Computed values

At the HISS level, a Si dangling bond (backed by three Si, a model of the Pb1 centre) near the interface of SiO2 on Si(001) under 1.5% biaxial compression (1.0 Å into the Si from interface 1) (remark: one site in one model; one charge is only metastable; the same calculation in HSE06 failed its lab check) shows an E(0/-1) − EV, with EV of Si of 1.28 eV.